Simulation summary

Within r2SCAN, KBa2Os3O12 in R-3m, #166 is found to have a mean Bader effective charge QB of K of 0.87 e, a mean Bader effective charge QB of Ba of 1.68 e, a mean Bader effective charge QB of Os of 2.64 e and a mean Bader effective charge QB of O of -1.01 e.

Zr2FeRh in P4/mmm, #123 was studied in r2SCAN, where its mean Bader effective charge QB of Zr equals 1.40 e, its mean Bader effective charge QB of Fe equals -1.04 e and its mean Bader effective charge QB of Rh equals -1.77 e.

Within r2SCAN+rVV10, BaSe2F10 in C2/c is found to have a mean Bader effective charge QB of Ba of 1.79 e, a mean Bader effective charge QB of Se of 2.45 e and a mean Bader effective charge QB of F of -0.67 e.

Within r2SCAN, antiperovskite Co3InN is found to have a mean Bader effective charge QB of Co of 0.31 e, a mean Bader effective charge QB of In of 0.45 e and a mean Bader effective charge QB of N of -1.37 e.